Simulation summary

## Ca-Au-Bi compound Ca3Au2Bi (space group P-3m1)
r²SCAN results
resistivity times mean free path along worst axis: 64.5 ×10⁻¹⁶ Ω m²

## ytterbium zinc fluoride YbZnF4 (space group P2_1/c)
r²SCAN results
resistivity times mean free path along worst axis: 661 ×10⁻¹⁶ Ω m²